DFT results

We ran ωB97M-V//r2SCAN+rVV10 on the reaction Mg (adatom) + Al (top layer) → Mg (top layer) + Al (adatom) (an adatom's exchange into the top layer) on clean (11-20)-oriented AlN surface (slab model with a 1.07 nm² lateral cell) (remark: not checked against measurements) and found that its ΔE<sub>rxn</sub> is 0.54 eV.
When the reaction SiF3N(CH3)2* → N(CH3)2* + SiF3* on Co/Si-terminated CoSi(100) is calculated with RPBE//rev-vdW-DF2 (remark: not checked against measurements), the reaction energy with each species adsorbed separately is -0.72 eV.
We ran HSE06 on r2SCAN geometries on an In atom (bonded to 5 O and 1 H; to 6 O without the defect; 1.88 Å from the defect) at an O vacancy holding two H (charge 0; as two H on metals; the missing O was bonded to 1 In and 3 Zn; nearest metals Zn at 1.9 Å, In at 2.0 Å, Zn at 2.1 Å, Zn at 2.9 Å and Zn at 3.1 Å) in amorphous InGaZnO4 of low density (4.75 g/cm³) (remark: such values missed their lab check, which had only other elements; a learned potential made the glass) and found that its ¹¹⁵In quadrupolar coupling constant C_Q is -154 MHz.
When a complex of a boron atom occupying a silicon lattice site and copper at an interstitial site (B<sub>Si</sub>–Cu<sub>i</sub>) in α-quartz silicon dioxide (charge +1, spin 1/2, about C1 symmetry, nucleus: Cu with 3 O at 1.84 to 2.00 Å and 1 B at 2.53 Å, part of the defect and with the most spin) is calculated with r2SCAN on HSE06 geometries (remark: transition-metal guests' couplings missed their lab check; the orbital term is left out, and may be large), the anisotropic part (A∥ − A<sub>iso</sub>)/2 of the ⁶³Cu hyperfine interaction is -234 MHz.
When 3C-SiC (F-43m) with Sb on 6.25% of the Si sites (3.0×10²¹ cm⁻³) (periodic array of neutral dopants, at the undoped r2SCAN lattice, no spin-orbit coupling) is calculated with LAK on r2SCAN geometries (remark: not checked against measurements), the mean energy of the Sb s level in the conduction band (above the valence band edge) is 5.21 eV, the bottom of the Sb s level in the conduction band (above the valence band edge) is 4.64 eV, the top of the Sb s level in the conduction band (above the valence band edge) is 5.56 eV, the filling of the Sb s level in the conduction band is 0.0 % and the share on Sb of the Sb s level in the conduction band is 33 %.
When the gas-phase reaction AsBr3 + NH3 → AsBr2(NH2) + HBr is calculated with PBE0-D3(BJ) (remark: not checked against measurements), the enthalpy change of the reaction at 298 K is 51.3 kJ mol⁻¹ and the ΔrS(298 K, 1 bar) is 11 J/(mol K).
When gaseous SiCl2(SMe) (name: dichloro(methanethiolato)silicon) is calculated with ωB97M-V//ωB97X-D3(BJ), the energy of the relaxed cation relative to the cation at the neutral geometry is -1.20 eV and the ΔE<sub>relax</sub> (anion, neutral geometry → anion geometry) is -1.00 eV.
We ran DD-PBE0 on amorphous gallium zinc oxide (Ga:Zn = 2:1 in atomic ratio) with interstitial hydrogen (independent structural model 5 with 168 atoms) (remark: a learned potential made the glass; the activation energy is too high, to judge by measurements) and found that its minimax barrier for long-range diffusion starting at the lowest-energy site, charge state +1 is 1.17 eV.
When a Zn atom (bonded to 5 O; 3.69 Å from the defect) at an O vacancy (charge 0; the missing O was bonded to 2 In and 1 Zn; nearest metals In at 1.7 Å, Zn at 1.8 Å, In at 1.9 Å, In at 3.3 Å and Zn at 3.3 Å) in amorphous indium gallium zinc oxide with an atomic ratio of In:Ga:Zn = 3:1:1 is calculated with HSE06 on r2SCAN geometries (remark: such values missed their lab check; a learned potential made the glass; it may ionize in a larger cell; includes a lasting rearrangement of the glass), the ⁶⁷Zn quadrupolar coupling constant C_Q is 12.6 MHz.
We ran HSE06 on r2SCAN+rVV10 geometries on polar orthorhombic HfO<sub>2</sub> with Ti substituting for 6.25% of the cations ((111) film, -3% biaxial strain, Hf<sub>30</sub>Ti<sub>2</sub>O<sub>64</sub> SQS cell, homogeneous polarization switching via the tetragonal phase) and found that its theoretical energy band gap (at the transition state) is 4.62 eV.
When the gas-phase dissociative electron attachment e⁻ + RhCp(NMe3) → RhCp⁻ + NMe3 is calculated with r2SCAN-D4//ωB97X-D3(BJ) (remark: not checked against measurements), the thermodynamic threshold energy at 0 K is 0.52 eV.
We ran r2SCAN+rVV10 on the reaction HfCl4 → HfCl3* + Cl* at a full inhibitor layer of ethanol (bound by EtOH → C2H5O* + ½ H2; 5.9 per nm²) on Mo (110), bare (1.54 nm² of surface per supercell) (remark: not checked against measurements; includes a rearrangement of the surface; the inhibitors move aside, over an unknown barrier) and found that its reaction energy from the separated reactants to the adsorbed products is -1.61 eV.
When single Ir atom on free-standing ML 1H-MoS<sub>2</sub> with a pair of nearest-neighbour vacant S columns is calculated with r2SCAN+rVV10 (remark: not checked against measurements; a trap on the path costs more to leave; assumes that the spin changes freely; leaving the opening costs more), the cross-layer diffusion barrier starting at the landing site is 0.61 eV.
When the reaction Si-H* + BCl3 → Si-Cl* + BHCl2 on Si0.5Ge0.5(100)-(2×1), with one H on each dimer atom (1.22 nm² cell) is calculated with optB88-vdW//r2SCAN+rVV10 (remark: not checked against measurements; one random arrangement of the alloy), the reaction energy from the separated reactants to the adsorbed products is -0.49 eV, the reaction energy from the separated reactants to the separated products is -0.28 eV and the product desorption energy is 0.21 eV.
We ran transition-state theory on r2SCAN+rVV10 with RPBE's prefactor on one Cu atom adsorbed on the Co(0001) slab with an applied equibiaxial tensile strain of 1.5% (remark: not checked against measurements; only a scale, as the barrier is under 3 kT) and found that its adatom hop rate per path along the easy diffusion direction at 25 °C is 1.1e+11 s⁻¹, its adatom hop rate per path along the easy diffusion direction at 100 °C is 1.9e+11 s⁻¹, its adatom hop rate per path along the easy diffusion direction at 250 °C is 3.6e+11 s⁻¹ and its adatom hop rate per path along the easy diffusion direction at 400 °C is 5e+11 s⁻¹.
We ran RPBE//rev-vdW-DF2 on the reaction Ru(PhEt)(chd)* → Ru(cyclo[C(CHCH3)CHCHCHCHCH])(chd)* + H* on Ru(0001) precovered with 10.1 H per nm² (1.59 nm² cell, PhEt: ethylbenzene, chd: 1,3-cyclohexadiene) (remark: the search may have missed a lower arrangement of the layer; the reactant is unbound in this method, so this means little) and found that its activation barrier relative to the adsorbed reactant is 0.52 eV.
When a complex of a titanium atom occupying a silicon lattice site and a vacant nitrogen site (TiSi–VN) in beta-trisilicon tetranitride (charge -2, spin 1/2, on the N site with 3 Si at a mean 1.74 Å, about Cs symmetry, nucleus: N with 2 Si at 1.67 to 1.68 Å and 1 Ti at 2.00 Å, 2.0 Å from the atom with the most spin) is calculated with PBEsol on HSE06 geometries, the ¹⁴N isotropic hyperfine coupling constant is -4.82 MHz, the axial part b of the ¹⁴N hyperfine interaction (A∥ = a<sub>iso</sub> + 2b) is 0.69 MHz, the ¹⁴N nuclear quadrupole coupling constant is 1.16 MHz and the net spin within the atom's Voronoi cell is 0.018 electrons.
We ran HSE06 (relaxed in HSE06) on V_O in a-In-Ga-O (In:Ga = 1:5) (180-atom supercell, sample 8, E<sub>F</sub> at the CBM, referenced to ½O<sub>2</sub>) (remark: a learned potential made the glass; not checked against measurements) and found that its formation energy of the energetically most favourable site, charge +2 is 2.64 eV and its formation energy of the energetically most favourable site, charge 0 is 2.68 eV.
We ran HSE06 (relaxed in HSE06) + transition-state theory with r2SCAN prefactors on oxygen vacancy (V_O) in amorphous indium gallium zinc oxide with In:Ga:Zn = 3:1:2 (independent structural model 4 with 168 atoms) (remark: a learned potential made the glass; not checked against measurements; corrected for the glass's own relaxation) and found that its log10 diffusion coefficient (cm²/s) of the defect with charge +2 at T = 100 °C is -24.1, its log10 diffusion coefficient (cm²/s) of the defect with charge +2 at T = 200 °C is -19.1, its log10 diffusion coefficient (cm²/s) of the defect with charge +2 at T = 300 °C is -15.8 and its log10 diffusion coefficient (cm²/s) of the defect with charge +2 at T = 400 °C is -13.6.
We ran ωB97M-V//ωB97X-D3(BJ) on the gas-phase dissociation Ni(CO)3(CNMe)⁺ → Ni(CO)2(CNMe)⁺ + CO (CNMe: methyl isocyanide) (remark: not checked against measurements; far from the other functionals; the double hybrid and the other functionals disagree) and found that its dissociation energy D_0 is 0.65 eV.
We ran r2SCAN on a freestanding 0.75 nm (110) film of CoSi<sub>2</sub> (cobalt disilicide) [#225] (4 monolayers, 300 K, transport along [1-10], projected onto atomic spheres) and found that its ballistic conductance projected onto layer 1 from the top (Co + Si), normalized to the total is 29.9 % and its ballistic conductance projected onto layer 2 from the top (Co + Si), normalized to the total is 20.1 %.
We ran HSE06 on r2SCAN geometries on a Zn atom (neighbours O at 1.89, 1.91 and 1.98 Å; H at 1.67 Å; nearest metal Zn at 3.06 Å; 1.67 Å from the defect) at interstitial H (charge -1; as H on metal; nearest metals Zn at 1.7 Å, In at 1.9 Å, Zn at 2.7 Å, Ga at 2.9 Å and Zn at 3.4 Å) in amorphous indium gallium zinc oxide with an atomic ratio of In:Ga:Zn = 1:1:2 (remark: such values missed their lab check; a learned potential made the glass; usually not the lowest form at this charge; includes a lasting rearrangement of the glass) and found that its ⁶⁷Zn quadrupolar coupling constant C_Q is 34.8 MHz and its asymmetry parameter η of the electric field gradient tensor is 0.76.
When a complex of gallium at a substitutional site and indium at a substitutional site (GaSi–InSi) in diamond cubic elemental silicon (charge -1, spin 1/2, about C3v symmetry, nucleus: Si with 3 Si at 2.34 to 2.35 Å and 1 Ga at 2.37 Å, 2.37 Å from the atom with the most spin, mean of 3 alike) is calculated with DD-PBE0 on HSE06 geometries (remark: rough, as it's sensitive to the k-mesh; the isotropic part lacks core polarization), the isotropic HFCC of ²⁹Si is -1.28 MHz and the A<sub>dip</sub>(²⁹Si) (A∥ = A<sub>iso</sub> + 2A_dip) is -2.41 MHz.
When the reaction O-H* + SiH2I2 → O-SiH2I* + HI (first ligand exchange) on hydroxylated α-Al<sub>2</sub>O<sub>3</sub>(0001) with 15.3 bridging OH/nm² (slab model with a 1.37 nm² lateral cell) is calculated with rev-vdW-DF2//r2SCAN+rVV10 (remark: not checked against measurements), the pre-reaction adsorption energy, negative when bound is -0.64 eV, the reaction energy from separated reactants to separated products is -0.27 eV and the reaction energy from separated reactants to separated products, best site found is -0.50 eV.
When parallel-stacked bilayer MoSi<sub>2</sub>N<sub>4</sub> (AbBcBbA BcCaCcB) (site letters run upward through the stack, cations lowercase and anions uppercase) is calculated with rev-vdW-DF2 (remark: not checked against measurements), the VB edge position relative to E<sub>vac</sub> on the upper side is -5.433 eV and the E<sub>CBM</sub> − E<sub>vac</sub> (top side) is -3.831 eV.
We ran r2SCAN on diffusion of the interstitial O along the Σ5 (310)[001] symmetric tilt grain boundary in L12 Al3Sc (remark: not checked against measurements) and found that its migration energy barrier in the [001] direction is 0.67 eV, its migration energy barrier in the [1-30] direction is 1.20 eV, its migration barrier along the easiest direction, referenced to bulk is 0.08 eV and its migration barrier in the easiest direction minus the bulk's, plus the segregation energy is -0.86 eV.
We ran rev-vdW-DF2 on CH<sub>3</sub>CC(ads) → CH<sub>3</sub>C(ads) + C(ads) on Rh(111) (remark: not checked against measurements) and found that its reaction energy with each species adsorbed separately is -0.58 eV.
When a Zn atom (bonded to 4 O at 1.91 to 2.08 Å) in amorphous gallium zinc oxide with an atomic Ga:Zn ratio of 1:2 (quenched sample no. 1, free of defects) is calculated with r2SCAN (remark: such values missed their lab check; a learned potential made the glass), the ⁶⁷Zn quadrupolar coupling constant C_Q is 16.1 MHz and the asymmetry parameter η of the electric field gradient tensor is 0.12.
We ran B2GP-PLYP-D3(BJ)//ωB97X-D3(BJ) on the gas-phase DEA pathway of Mn(CO)5 with Mn(CO)4⁻ as the ionic fragment and CO as the neutral fragment (remark: not checked against measurements) and found that its thermodynamic threshold energy at 0 K is -0.78 eV.
When a Si dangling bond (backed by two Si and one O) with added H near the interface of La-doped HfO2/SiO2 on Si(001) (0.5 Å into the Si from interface 1, the upper (001) face of Si against SiO2) is calculated with HSE06 (remark: one site in one model; a lower structure may be missing; this method missed its lab check), the binding energy of H relative to a free H atom (positive if bound), charge state 0 before and after binding is 3.64 eV, the binding energy referenced to a single H atom in vacuum (p-type limit with E<sub>F</sub> at the Si VBM, positive for exothermic binding) is 3.42 eV, the binding energy relative to an isolated H atom with the Fermi level at Si midgap (positive = bound) is 3.64 eV and the E<sub>bind</sub> (isolated H atom reference, E<sub>F</sub> = E<sub>CBM</sub>(Si), > 0 if bound) is 3.63 eV.
We ran r2SCAN with semicore states on an O atom (bonded to 2 In and 2 Zn at 1.99 to 2.28 Å) in amorphous indium gallium zinc oxide with an atomic ratio of In:Ga:Zn = 1:3:6 (quenched sample no. 2, free of defects) (remark: such values missed their lab check; a learned potential made the glass) and found that its oxygen-17 quadrupolar coupling C_Q is 1.60 MHz.
We ran B2GP-PLYP-D3(BJ)//ωB97X-D3(BJ) on the reaction CoCl<sub>2</sub>(OH)(g) + e⁻ → CoCl<sub>2</sub>(g) + OH⁻(g) (remark: not checked against measurements) and found that its thermodynamic threshold energy at 0 K is 0.01 eV.